DFT results

crystal, space group, system, method, remark, quadrupole coupling eQVzz/h of ²⁷Al [MHz], net spin on the atom (in its Voronoi cell) [electrons]
wurtzite AlN, P63mc, "Ge on Al's site next to S on N's site, charge +1, spin 1/2, about Cs symmetry, nucleus: Al with 4 N at 1.87 to 1.90 Å, 3.21 Å from the atom with the most spin, mean of 2 alike", DD-PBE0 on HSE06 geometries, this charge is never the stable one, -1.80, 0.009